compound; functional; remark; result; measured
R-3m Bi4Se3(0001) on Cc Cu2SiS3(010); r2SCAN+rVV10; this method failed a lab check: work of separation; work per unit area to separate the interface into two free surfaces 0.330 J m-2; -
Fm-3m NaH(100) on Pm-3m PbTiO3(100); r2SCAN+rVV10; -; "work per unit area to separate the interface into two free surfaces 0.970 J m-2; minimum distance across the interface d_min 2.04 Å; potential step due to the interface dipole -2.23 eV"; -
B2 HoMg(110) grown on rhombohedral GeTe(11-20), fit 2; r2SCAN+rVV10; this method failed a lab check: work of separation; work per unit area to separate the interface into two free surfaces 1.96 J m-2; -
Pnma SrZnO2(001) on Fm-3m CaS(100); r2SCAN+rVV10; -; "work per unit area to separate the interface into two free surfaces 1.02 J m-2; minimum distance across the interface d_min 2.20 Å; potential step due to the interface dipole 0.234 eV"; -
Fm-3m Ag(110) on Fd-3m ZnAl2O4(110); r2SCAN+rVV10; this method failed a lab check: work of separation; work per unit area to separate the interface into two free surfaces 0.935 J m-2; -
hexagonal Zr(10-10) grown on TiSi2(010) [Cmcm]; r2SCAN+rVV10; -; "work per unit area to separate the interface into two free surfaces 4.58 J m-2; minimum distance across the interface d_min 2.67 Å; Φ(Zr) − Φ(TiSi2) -1.43 eV"; -
rhombohedral MgAl2Se4(0001) grown on cubic SrTiO3(100); r2SCAN+rVV10; -; "work per unit area to separate the interface into two free surfaces 0.317 J m-2; minimum distance across the interface d_min 3.14 Å; potential step due to the interface dipole -0.224 eV"; -
bcc Li(100) grown on L12 VIr3(100); r2SCAN+rVV10; -; "work per unit area to separate the interface into two free surfaces 3.42 J m-2; minimum distance across the interface d_min 2.56 Å; Φ(Li) − Φ(VIr3) -2.13 eV"; -
bcc Na(110) grown on monoclinic Zn2V2O7(111); r2SCAN+rVV10; this method failed a lab check: work of separation; work per unit area to separate the interface into two free surfaces 1.57 J m-2; -
zinc-blende BeTe(110) grown on tetragonal Ba2SnO4(001); r2SCAN+rVV10; -; "work per unit area to separate the interface into two free surfaces 0.632 J m-2; minimum distance across the interface d_min 1.47 Å; potential step due to the interface dipole 2.86 eV"; -
cubic SiGe(110) grown on fluorite CaF2(110), fit 2; r2SCAN+rVV10; -; "work per unit area to separate the interface into two free surfaces 0.603 J m-2; minimum distance across the interface d_min 1.68 Å; potential step due to the interface dipole 2.24 eV"; -
cubic LuMg(100) grown on cubic ZrN(100); r2SCAN+rVV10; -; "work per unit area to separate the interface into two free surfaces 2.17 J m-2; minimum distance across the interface d_min 2.39 Å; Φ(LuMg) − Φ(ZrN) 1.08 eV"; -
Au(111) on top of brookite-type TiO2(110); r2SCAN+rVV10; this method failed a lab check: a work of adhesion's change between two substrates; "reversible work per unit area to separate the interface into two free surfaces 0.570 J m-2; adhesion work (no more than twice the surface energy of the metal) 0.569 J m-2; contact angle 122 °"; Au on TiO2: work of adhesion = 0.71 J/m² ((110) face, solid metal particles, ultrahigh vacuum, HRSEM particle shape)
tetragonal CdZnTe2(100) [zincblende (110)] grown on cubic CdTe(100), fit 2; r2SCAN+rVV10; -; "work per unit area to separate the interface into two free surfaces 0.314 J m-2; minimum distance across the interface d_min 2.78 Å; potential step due to the interface dipole 0.192 eV"; -
fcc Pt(100) grown on tetragonal KAlF4(001); r2SCAN+rVV10; this method failed a lab check: work of separation; work per unit area to separate the interface into two free surfaces 0.242 J m-2; -
P63mc CdS(10-10) on I4/mmm Ba2ZnN2(101); r2SCAN+rVV10; -; "work per unit area to separate the interface into two free surfaces 1.26 J m-2; minimum distance across the interface d_min 2.24 Å; potential step due to the interface dipole 3.87 eV"; -
F-43m GaN(111)A on Fd-3m Si(111), fit 3; r2SCAN+rVV10; -; "work per unit area to separate the interface into two free surfaces 3.47 J m-2; minimum distance across the interface d_min 1.71 Å; potential step due to the interface dipole 0.935 eV"; -
Fm-3m K2SiF6(111) on Fd-3m Si(110), fit 2; r2SCAN+rVV10; -; "work per unit area to separate the interface into two free surfaces 0.140 J m-2; minimum distance across the interface d_min 3.25 Å; potential step due to the interface dipole -0.576 eV"; -
cubic LaZn(110) grown on tetragonal PbTiO3(100); r2SCAN+rVV10; this method failed a lab check: work of separation; work per unit area to separate the interface into two free surfaces 2.38 J m-2; -
P41212 TeO2(101) on I4/mmm Ba2SnO4(001); r2SCAN+rVV10; -; "work per unit area to separate the interface into two free surfaces 0.848 J m-2; minimum distance across the interface d_min 1.93 Å; potential step due to the interface dipole 2.20 eV"; -
cubic ThN(100) grown on cubic ScB12(110), fit 3; r2SCAN+rVV10; -; "work per unit area to separate the interface into two free surfaces 3.13 J m-2; minimum distance across the interface d_min 2.60 Å; Φ(ThN) − Φ(ScB12) -2.78 eV"; -
monoclinic TaSb2(20-1) grown on cubic Nb3Ge(100); r2SCAN+rVV10; -; "work per unit area to separate the interface into two free surfaces 2.61 J m-2; minimum distance across the interface d_min 2.67 Å; Φ(TaSb2) − Φ(Nb3Ge) 1.20 eV"; -
Im-3m Li(110) on Fd-3m YIr2(110); r2SCAN+rVV10; -; "work per unit area to separate the interface into two free surfaces 2.69 J m-2; minimum distance across the interface d_min 2.51 Å; Φ(Li) − Φ(YIr2) -1.38 eV"; -
cubic BaSnO3(110) grown on tetragonal CuInSe2(110); r2SCAN+rVV10; -; "work per unit area to separate the interface into two free surfaces 1.29 J m-2; minimum distance across the interface d_min 2.21 Å; potential step due to the interface dipole -0.449 eV"; -